Sc2CdTe4 (Fd-3m, #227), (100)-oriented surface by r2SCAN+rVV10 => surface energy 0.56 J/m²
AlHfAu2 (Fm-3m, #225), (110)-oriented surface by DFT-r2SCAN => surface energy 1.40 J/m²
Sn6CrGe6Te13 (R3, #146), (10-11)-oriented surface by DFT-r2SCAN => surface energy 0.24 J/m²
Mn7O8 (Fm-3m, #225), (211)-oriented surface by r2SCAN+U => surface energy 1.42 J/m²
Zn3Mg4O7 (I4/mmm, #139), (110)-oriented surface by DFT-r2SCAN => surface energy 0.97 J/m²
ordered Mg0.75Cd0.25Se (P-43m, #215), (110)-oriented surface by r2SCAN+rVV10 => surface energy 0.60 J/m²
Al2TaTi (I4/mmm, #139), (101)-oriented surface by DFT-PBEsol => surface energy 2.34 J/m²
V2W (P-3m1), (11-20) surface by DFT-r2SCAN => surface energy 2.98 J/m²
Al4NiFe3 (Pmma, #51), (001)-oriented surface by DFT-r2SCAN => surface energy 2.11 J/m²
CoLuGeO5 (Pbam, #55), (211)-oriented surface, NSP calculation by DFT-r2SCAN => surface energy 1.68 J/m²
Co2SrF6 (P-31m, #162), (10-11)-oriented surface by DFT-r2SCAN => surface energy 0.53 J/m²
Zn4GeTe5 (P3m1), (11-22) surface by r2SCAN+rVV10 => surface energy 0.53 J/m²